Calculated properties

We ran transition-state theory on r2SCAN+rVV10 on a single adsorbed nickel atom on (110)-oriented molybdenum strained 1.5% in biaxial tension (remark: not checked against measurements) and found that its single-path hopping rate in the most favourable direction at 25 °C is 110000 s⁻¹, its single-path hopping rate in the most favourable direction at 100 °C is 3e+06 s⁻¹, its single-path hopping rate in the most favourable direction at 250 °C is 1.2e+08 s⁻¹ and its single-path hopping rate in the most favourable direction at 400 °C is 9.7e+08 s⁻¹.